Calculated properties

Q: What does rev-vdW-DF2 give for BaAgAuF₁₂ (space group Pmm2) (remark: doubtful: the cell and its end members may not have kept one structure)?
A: The energy of mixing from BaAu2F12 and BaAg2F12 in the P-4m2 structure is -0.572 meV/atom.

Task: estimate the DFT-HSE06 result for the (001) surface of TiCuB (space group Cmcm) (6.0 Å film) (remark: doubtful: it includes the strain energy of another functional's geometry).
Answer: surface energy 2.96 J/m²

Task: estimate the DFT-HSE06 result for C(N) (site 1 of 2) in HfNb₄MoN₆ (space group R3) (1/24 substitution).
Answer: density of states within about 0.4 eV of the Fermi level 0.169 states/eV per atom

Task: estimate the r2SCAN+rVV10 result for the Fe₅CoNi₄(110) surface (space group P4/mmm) (5.2 Å thick film) (remark: doubtful: it includes the strain energy of another functional's geometry).
Answer: surface energy 2.85 J/m²